DFT results

formula & space group & system & functional & remark & result \\
\hline
tetragonal Na$_2$Nb$_2$As$_2$O & I4/mmm & - & GGA-PBEsol & - & ρ$_{calc}$ 5.05 g/cm3; E$_{hull}$ (compound itself excluded from the hull) 165 meV per atom; total DOS at the Fermi energy 0.41 per eV per atom \\
SrZn12 & Fm-3c & (310) surface & r²SCAN & - & γ$_{surf}$ 1.1 J m-2 \\
monoclinic Sr$_2$LaTaO$_6$ (strontium lanthanum tantalum oxide) & Pc & (010) surface & band alignment (HSE06, as a correction to r²SCAN) & - & HSE06 conduction band offset relative to GaN 2.49 eV; HSE06 valence band offset (hole barrier) from GaN 0.07 eV; HSE06 limiting barrier height from GaN at the most stable surface 0.07 eV \\
SnGeF6 & P312 & - & r²SCAN+rVV10 & - & ρ$_{calc}$ 4.40 g/cm3; E$_{hull}$ (compound itself excluded from the hull) 148 meV per atom; cohesive energy 4.09 eV per atom \\
monoclinic Sr$_2$BiScO$_6$ (strontium bismuth scandium oxide) & P2$_1$/c & - & r²SCAN+rVV10 & - & atomic volume 14 Å³/atom \\
monoclinic Zn$_2$SnSiN$_4$ & Pc & - & HSE & - & calculated direct band gap 3.00 eV; calculated E$_g$^SOC 2.92 eV \\
triclinic Cu$_5$In$_{17}$Se$_{28}$ (copper indium selenide) & P1 & - & r²SCAN+rVV10 & - & enthalpy of formation -0.6 eV per atom \\
monoclinic Zr$_{19}$Te$_{20}$ (zirconium telluride) & Pm & (100) surface & r²SCAN & - & γ$_{surf}$ 1.1 J m-2 \\
triclinic Ca$_2$PbZrO$_6$ (calcium lead zirconium oxide) & P-1 & - & HSE & - & calculated direct band gap 3.65 eV; calculated E$_g$^SOC 3.52 eV \\
hexagonal Hg$_3$Nb$_{13}$N$_{12}$ (mercury niobium nitride) & P-6m2 & (0001) surface, slab: large & RPBE & - & energy of oxygen adsorption with the revised Perdew–Burke–Ernzerhof (RPBE) functional 2.34 eV \\
orthorhombic Cs$_2$ZnSi$_4$ (cesium zinc silicide) & Fddd & (012) surface & r²SCAN & perhaps lowered by a distortion & γ$_{surf}$ 0.2 J m-2 \\
rhombohedral Ti$_{13}$Sn$_8$N$_7$ (titanium tin nitride) & R3m & (0001) surface & r²SCAN & on the first side of (0001), next to Sn & kinetic barrier to dissociation of surface-bound H$_2$O with the r2SCAN meta-GGA 1.40 eV; E$_a$(H$_2$O(g) dissociative adsorption, r2SCAN) 1.30 eV; r²SCAN co-adsorption energy of adjacent H$_2$O fragments 0.75 eV; transition-state energy E$_{TS}$ for dissociative adsorption of H$_2$O (r²SCAN) 1.30 eV \\
trigonal MgAl$_2$CS$_2$ & P-3m1 & - & r²SCAN+rVV10 & - & K$_0$ 108 GPa \\
CsInS2 & I4/mcm & - & r²SCAN+rVV10 & - & ρ$_{calc}$ 4.37 g/cm3; E$_{hull}$ (compound itself excluded from the hull) 59 meV per atom; cohesive energy 3.55 eV per atom \\
rhombohedral ScSb$_3$Te$_6$ & R-3m & - & HSE & - & calculated electronic band gap 1.0 eV \\
orthorhombic Hf$_3$TiN$_2$ (hafnium titanium nitride) & Amm2 & (031) surface & r²SCAN & - & γ$_{surf}$ 2.2 J m-2 \\